{"compound": "VHSe", "space_group": "#11", "method": "r²SCAN+rVV10", "electric field gradient V_zz at V [×10²¹ V/m²]": -4.64, "EFG asymmetry parameter η at the V site": 0.27, "V quadrupolar coupling constant C_Q (absolute value) [MHz]": 5.83, "highest-frequency V NQR line [MHz]": 1.24, "electric field gradient V_zz at H [×10²¹ V/m²]": -0.49, "EFG asymmetry parameter η at the H site": 0.16}
{"compound": "Tl2HgZnCl6", "space_group": "C2/m", "method": "r²SCAN+rVV10", "electric field gradient V_zz at Tl [×10²¹ V/m²]": -2.58, "EFG asymmetry parameter η at the Tl site": 0.07, "electric field gradient V_zz at Zn [×10²¹ V/m²]": 7.28, "EFG asymmetry parameter η at the Zn site": 0.05, "Zn quadrupolar coupling constant C_Q (absolute value) [MHz]": 21.5, "highest-frequency Zn NQR line [MHz]": 6.44}